Ta2Mo2CN3 (P3m1), -0.5% uniaxial strain along [0001] / DFT-r2SCAN / V/N: 10.5 Å³ per atom
Co₄ZnGaN₂ (cobalt zinc gallium nitride) (P6̄m2) / DFT-PBEsol / formation energy from the elements: -0.11 eV atom⁻¹